DFT results

[DFT (r2SCAN)] PdCr₂O₆ (P2/m) (remark: the magnetic order is undecided): lead of parallel spins over the best other order = -3 meV per magnetic atom
[DFT (r2SCAN)] Eu₃Sc₄O₉ (R3): lead of parallel spins over the best other order = 4 meV per magnetic atom
[DFT (r2SCAN)] Mo₂₀FeSi₄₂ (P2): lead of parallel spins over the best other order = -12.9 meV per magnetic atom
[r2SCAN+U] Mg₁₂Ni₂₃VO₃₆ (Cm): lead of parallel spins over the best other order = -72 meV per magnetic atom
[DFT (r2SCAN)] SrCa₂Ni₃Ir₃ (C2) (remark: the magnetic order is undecided): lead of parallel spins over the best other order = 1 meV per magnetic atom
[DFT (r2SCAN)] Fe₂Co₂GaTe (P6̄): lead of parallel spins over the best other order = 33 meV per magnetic atom
[r2SCAN+U+rVV10] RbFe(CO₃)(SeO₃) (R3): lead of parallel spins over the best other order = -22 meV per magnetic atom
[DFT (r2SCAN)] V₁₃O₁₆ (I4̄3m): lead of parallel spins over the best other order = -222 meV per magnetic atom